| crystal | symmetry | method | result |
|---|---|---|---|
| Cu4In3Sn | Pmm2 | r2SCAN | average Bader volume per Cu atom 15.0 Å^3; average Bader volume per In atom 19.9 Å^3; average Bader volume per Sn atom 21.6 Å^3 |
| monoclinic MgSr2TeO6 | C2/m | r2SCAN | average Bader volume per Sr atom 15.8 Å^3; average Bader volume per Mg atom 4.5 Å^3; average Bader volume per Te atom 8.0 Å^3; average Bader volume per O atom 13.4 Å^3 |
| monoclinic TiAl2BaO6 | C2/c | r2SCAN | average Bader volume per Ba atom 24.8 Å^3; average Bader volume per Al atom 3.5 Å^3; average Bader volume per Ti atom 8.5 Å^3; average Bader volume per O atom 16.6 Å^3 |
| SrZnOTe | P212121 | r2SCAN | average Bader volume per Sr atom 19.3 Å^3; average Bader volume per Zn atom 13.6 Å^3; average Bader volume per O atom 15.9 Å^3; average Bader volume per Te atom 43.6 Å^3 |
| orthorhombic Tl5OCl2F | Cmc21 | r²SCAN+rVV10 | average Bader volume per Tl atom 29.0 Å^3; average Bader volume per O atom 15.0 Å^3; average Bader volume per Cl atom 28.4 Å^3; average Bader volume per F atom 14.3 Å^3 |
| Rb2MgSe2 | Ibam | r²SCAN+rVV10 | average Bader volume per Rb atom 30.6 Å^3; average Bader volume per Mg atom 6.5 Å^3; average Bader volume per Se atom 48.9 Å^3 |
| tetragonal PdIrRhNi | P4mm | r2SCAN | average Bader volume per Ni atom 10.1 Å^3; average Bader volume per Rh atom 13.6 Å^3; average Bader volume per Ir atom 15.0 Å^3; average Bader volume per Pd atom 14.8 Å^3 |
| orthorhombic SnZn2O4 | Cmmm | r2SCAN | average Bader volume per Zn atom 10.4 Å^3; average Bader volume per Sn atom 10.1 Å^3; average Bader volume per O atom 12.7 Å^3 |
| tetragonal AlCuGeSe4 | I-4 | r2SCAN | average Bader volume per Cu atom 15.4 Å^3; average Bader volume per Al atom 6.5 Å^3; average Bader volume per Ge atom 16.1 Å^3; average Bader volume per Se atom 31.5 Å^3 |
| triclinic Sr2Te2S5 | P-1 | r²SCAN+rVV10 | average Bader volume per Sr atom 19.2 Å^3; average Bader volume per Te atom 29.1 Å^3; average Bader volume per S atom 30.0 Å^3 |
| monoclinic Pt5Ni7 | C2/m | r2SCAN | average Bader volume per Pt atom 16.3 Å^3 |
| Ca4CoNi2C5 | C2/m | r2SCAN | average Bader volume per Ca atom 13.7 Å^3; average Bader volume per Co atom 18.7 Å^3; average Bader volume per Ni atom 19.0 Å^3; average Bader volume per C atom 15.1 Å^3 |
| rhombohedral ScYBa3S6 | R-3c | r²SCAN+rVV10 | average Bader volume per Ba atom 26.3 Å^3; average Bader volume per Y atom 15.4 Å^3; average Bader volume per Sc atom 9.9 Å^3; average Bader volume per S atom 30.9 Å^3 |
| orthorhombic Pt5PdRh6 | Immm | r2SCAN | average Bader volume per Rh atom 13.6 Å^3; average Bader volume per Pd atom 13.8 Å^3; average Bader volume per Pt atom 15.6 Å^3 |
| chalcopyrite ZnGeAs2 | I-42d | r2SCAN | average Bader volume per Zn atom 15.9 Å^3; average Bader volume per Ge atom 19.3 Å^3; average Bader volume per As atom 27.4 Å^3 |
| rhombohedral Rh3Y | R-3m | r2SCAN | average Bader volume per Y atom 14.6 Å^3; average Bader volume per Rh atom 17.9 Å^3 |